We ran RPBE//rev-vdW-DF2 on H2O adsorbed on Ru(0001) precovered with 11.8 O per nm² (1.02 nm² cell) (remark: the same calculation in rev-vdW-DF2 missed its lab check on clean surfaces; the layer rearranges into a higher form than its reference, and a lower one may exist) and found that its adsorption energy ΔE$_{ads}$ (exothermic negative) is -0.62 eV and its adsorption energy penalty vs. the clean surface (positive = weaker binding) is -0.45 eV.
We ran r2SCAN+rVV10 on Mo(CO)6 adsorbed on Si(100)-(2×1), with one H on each dimer atom (coverage 0.85 per nm², intact) (remark: not checked against measurements) and found that its adsorbate binding energy E$_{b}$ (more negative = stronger binding) is -0.41 eV.
When HCOOH/α-Al$_{2}$O$_{3}$(0001) (clean surface) (molecular adsorbate, areal density 0.73 nm⁻²) is calculated with RPBE-D3//r2SCAN+rVV10 (remark: at best metastable, as a reacted form is lower in r2SCAN+rVV10), the adsorbate binding energy E$_{b}$ (more negative = stronger binding) is -1.24 eV.
When NH3 adsorbed on α-cristobalite SiO2(101) with 2.4 OSiMe3 and 2.4 OH per nm² (coverage 0.61 per nm², intact) is calculated with rev-vdW-DF2//r2SCAN+rVV10 (remark: not checked against measurements; one of several forms of this termination), the adsorbate binding energy E$_{b}$ (more negative = stronger binding) is -0.72 eV.
We ran RPBE-D3//r2SCAN+rVV10 on OH adsorbed on chlorinated monoclinic HfO2(-111), with 2.3 terminal Cl and 6.9 bridging Cl per nm² (coverage 0.76 per nm², intact) (remark: not checked against measurements; a bond of the surface opens) and found that its adsorbate binding energy E$_{b}$ (more negative = stronger binding) is -1.80 eV.
When SiI$_{4}$ adspecies on the Si termination of tetragonal WSi$_{2}$(112) is calculated with optB88-vdW//rev-vdW-DF2 (remark: the same calculation in rev-vdW-DF2 missed its lab check; a pose with a barely broken bond is lower; some starts fell apart, so it may be short-lived), the adsorption energy ΔE$_{ads}$ (exothermic negative) is -0.93 eV and the ΔE$_{f}$ (vs. HI(g), SiH$_{4}$(g), H$_{2}$(g)) is -3.67 eV.
We ran rev-vdW-DF2 on Si$_{3}$H$_{8}$(ads) on C54-TiSi$_{2}$(111) (Si-term., 8.8 Br/nm² preadsorbed) (surface cell area 1.36 nm²) (remark: this method missed its lab check on clean surfaces; the surface itself rearranges; the layer rearranges into a lower form than its reference; it may split as it lands; the search may have missed a lower arrangement of the layer; may include a further rebuilding of the surface; the layer is metastable) and found that its adsorption energy ΔE$_{ads}$ (exothermic negative) is -0.32 eV.
We ran RPA@PBEsol//r2SCAN+rVV10 on HF on clean Ge(100)-p(2×2) with buckled dimers (molecular adsorbate, areal density 0.78 nm⁻²) (remark: not checked against measurements) and found that its adsorbate binding energy E$_{b}$ (more negative = stronger binding) is -0.14 eV.
When Al(CH$_{3}$)I$_{2}$(ads) on Mo(110) is calculated with r2SCAN+rVV10//rev-vdW-DF2 (remark: the same calculation in rev-vdW-DF2 missed its lab check; a bond is so stretched that an adsorbate may be little more than its pieces; a pose with a barely broken bond is lower; some starts fell apart, so it may be short-lived), the adsorption energy ΔE$_{ads}$ (exothermic negative) is -4.55 eV and the formation energy referenced to solid Al and gas-phase CH$_{4}$, HI and H$_{2}$ is -5.87 eV.
When RuO$_{4}$ on Ir(111) with one fcc-hollow O per four surface Ir atoms in a (2×2) arrangement (molecular adsorbate, areal density 0.98 nm⁻²) is calculated with r2SCAN+rVV10 (remark: not checked against measurements; a bond of the surface opens), the adsorbate binding energy E$_{b}$ (more negative = stronger binding) is -2.50 eV.
We ran HSE06-D3//r2SCAN+rVV10 on SiF$_{4}$ on hydroxylated anatase TiO$_{2}$(001) with 4.7 terminal OH per nm² (molecular adsorbate, areal density 0.78 nm⁻²) (remark: not checked against measurements; distant slab atoms move, so it may depend on the cell's size; the real surface's reconstruction is left out) and found that its adsorbate binding energy E$_{b}$ (more negative = stronger binding) is -1.02 eV.
When BuNH2 adsorbed on β-Si3N4(0001) with 6.0 NH2 and 6.0 NH per nm² (molecular adsorbate, areal density 0.67 nm⁻²) is calculated with r2SCAN+rVV10 (remark: not checked against measurements), the adsorbate binding energy E$_{b}$ (more negative = stronger binding) is -0.52 eV.
We ran HSE06-D3//r2SCAN+rVV10 on 1,3-dimethylimidazol-2-ylidene adsorbed on Si0.5Ge0.5(100)-(2×1), with one H on each dimer atom (coverage 0.82 per nm², intact) (remark: not checked against measurements; one random arrangement of the alloy; at best metastable, as a reacted form is lower in r2SCAN+rVV10; a bond of the surface opens) and found that its adsorbate binding energy E$_{b}$ (more negative = stronger binding) is -0.82 eV.
When CH$_{2}$ on clean monoclinic ZrO$_{2}$($\bar{1}$11) (molecular adsorbate, areal density 0.75 nm⁻²) is calculated with ωB97M-V//r2SCAN+rVV10 (remark: not checked against measurements), the adsorbate binding energy E$_{b}$ (more negative = stronger binding) is -3.24 eV.
When HfBr$_{4}$/α-MoO$_{3}$(010) (clean surface) (molecular adsorbate, areal density 0.77 nm⁻²) is calculated with HSE06-D3//r2SCAN+rVV10 (remark: not checked against measurements), the adsorbate binding energy E$_{b}$ (more negative = stronger binding) is -0.72 eV.
When O3 adsorbed on fluorinated β-Ga2O3(010), with 2.9 terminal F and 8.7 bridging F per nm² (coverage 0.73 per nm², intact) is calculated with ωB97M-V//r2SCAN+rVV10 (remark: not checked against measurements; the surface is metastable, as it has a lower form), the adsorbate binding energy E$_{b}$ (more negative = stronger binding) is -0.73 eV.